DFT results

InGaZnO4 (amorphous, quench rate = 3 K/ps), O atom (bonded to 2 In and 1 Zn; 2.70 Å from the defect) at an O vacancy holding one H (charge +1; as H on metal; the missing O was bonded to 1 In, 1 Ga and 2 Zn; nearest metals Zn at 1.8 Å, In at 2.2 Å, Zn at 2.3 Å, Zn at 3.0 Å and Ga at 3.1 Å) / r2SCAN (remark: such values missed their lab check; a learned potential made the glass) / ¹⁷O NMR quadrupolar coupling parameter C_Q: 5.40 MHz / η (EFG): 0.39